Simulation summary

r2SCAN on r2SCAN+rVV10 geometries predicts that a surface Zr atom (bonded to 6 O, and to O of the adsorbate; 1.1 Å below the adsorbate-free surface's top heavy atom) beside the adsorbed product of the step O-HfCl3* + H2O → O-HfCl2(OH)* + HCl (earlier: HfCl4 binds at O-H and loses Cl as HCl) on surface-hydroxylated m-ZrO2(001) (7.5 OH_br/nm²) (areal coverage of 0.93 per square nanometer) (remark: the product may have lower forms) has a Bader effective charge of zirconium in the ground state of 2.69 e and a Zr Bader charge (core-hole state, incl. hole charge) of 2.75 e.